Calculated properties

Calculations on orthorhombic perovskite calcium titanate with G₀W₀@r2SCAN yield an onset of fast hole impact ionization (II) in one-shot GW of 16.5 eV, a G0W0 quasiparticle lifetime of electrons 15 eV above the conduction band minimum of 1.01 fs and a calculated G₀W₀ QP energy gap taken as input to the ionization rates of 4.28 eV. As measured, CaTiO3 (Pnma) has a band gap of 3.56 eV (perovskite).